Computed values

[r2SCAN+D3(BJ)-ATM+SOC] trigonal In2Al2As3Sb (P3m1, #156), tellurium incorporated on the antimony sublattice, 1/4 substitution (remark: doubtful: it includes the strain energy of another functional's geometry): substitutional energy = 0.4 eV